When the mercury indium phosphide HgIn₄P₅ (space group I-4) is calculated with r²SCAN+rVV10, the crystallographic density D_x is 5.35 g/cm^3, the formation energy with respect to competing phases is 108 meV atom⁻¹, the cohesive energy E_c is 3.08 eV/atom and the DOS(E_F) is 0.34 per eV per atom.
We ran r²SCAN+rVV10 on the mercury tantalum sulfide HgTaS₂ (space group P-6m2) and found that its crystallographic density D_x is 8.62 g/cm^3, its formation energy with respect to competing phases is 34 meV atom⁻¹, its cohesive energy E_c is 4.70 eV/atom and its DOS(E_F) is 0.48 per eV per atom.
When LiPo₄Te₃ (space group P4/nmm) is calculated with r²SCAN+rVV10, the crystallographic density D_x is 7.52 g/cm^3, the formation energy with respect to competing phases is 73 meV atom⁻¹, the cohesive energy E_c is 2.51 eV/atom and the DOS(E_F) is 0.36 per eV per atom.
We ran DFT-r2SCAN on NbCuAgCsTe₄ (space group Ama2) and found that its crystallographic density D_x is 5.36 g/cm^3, its formation energy with respect to competing phases is -4 meV atom⁻¹ and its cohesive energy E_c is 3.48 eV/atom.
We ran r²SCAN+rVV10 on the calcium cadmium telluride CaCd₇Te₁₆ (space group R-3) and found that its crystallographic density D_x is 6.33 g/cm^3, its formation energy with respect to competing phases is 50 meV atom⁻¹ and its cohesive energy E_c is 2.54 eV/atom.
When the sodium magnesium manganese fluoride Na₂MgMnF₆ (space group P2₁/c) is calculated with r²SCAN+U, the crystallographic density D_x is 3.35 g/cm^3 and the formation energy with respect to competing phases is 4 meV atom⁻¹.
When the titanium tantalum antimonide Ti₂TaSb (space group Ama2) is calculated with r²SCAN+rVV10, the crystallographic density D_x is 9.31 g/cm^3, the formation energy with respect to competing phases is 78 meV atom⁻¹, the cohesive energy E_c is 5.59 eV/atom and the DOS(E_F) is 0.87 per eV per atom.
When Al₂Ag₆GeO₆ (space group P-31m) is calculated with DFT-r2SCAN, the crystallographic density D_x is 7.68 g/cm^3, the cohesive energy E_c is 4.54 eV/atom and the DOS(E_F) is 0.054 per eV per atom.
We ran DFT-r2SCAN on Cr₂TiSiB₄ (space group Pmmm) and found that its crystallographic density D_x is 5.26 g/cm^3, its formation energy with respect to competing phases is 67 meV atom⁻¹, its cohesive energy E_c is 5.69 eV/atom and its DOS(E_F) is 0.20 per eV per atom.
When intermetallic HgCdIn₂ (space group P4/mmm) is calculated with DFT-r2SCAN, the crystallographic density D_x is 9.17 g/cm^3, the formation energy with respect to competing phases is 42 meV atom⁻¹, the cohesive energy E_c is 1.55 eV/atom and the DOS(E_F) is 0.45 per eV per atom.
When intermetallic MgIrIn (space group P4₂/mnm) is calculated with DFT-r2SCAN, the crystallographic density D_x is 8.90 g/cm^3, the cohesive energy E_c is 4.16 eV/atom and the DOS(E_F) is 0.098 per eV per atom.
We ran r²SCAN+U on ferric oxide (space group Pna2₁) and found that its crystallographic density D_x is 4.97 g/cm^3 and its formation energy with respect to competing phases is 34 meV atom⁻¹. Experimentally, Fe2O3 (α, R-3c) has a density of 5.24 g/cm³ (mineral).
We ran r²SCAN+U on magnesium molybdate (space group I4₁32) and found that its crystallographic density D_x is 3.60 g/cm^3.
When the hafnium tin oxide HfSnO₃ (space group R-3) is calculated with DFT-r2SCAN, the crystallographic density D_x is 6.36 g/cm^3, the formation energy with respect to competing phases is 119 meV atom⁻¹ and the cohesive energy E_c is 6.35 eV/atom.
When Al₂Ga₃Ni₈Mn₂Si (space group R-3m) is calculated with DFT-r2SCAN, the crystallographic density D_x is 7.70 g/cm^3, the cohesive energy E_c is 4.47 eV/atom and the DOS(E_F) is 0.465 per eV per atom.
We ran r²SCAN+rVV10 on luzonite-type GaIn₃As₄ (space group P-43m) and found that its crystallographic density D_x is 5.56 g/cm^3, its formation energy with respect to competing phases is 15 meV atom⁻¹ and its cohesive energy E_c is 3.27 eV/atom.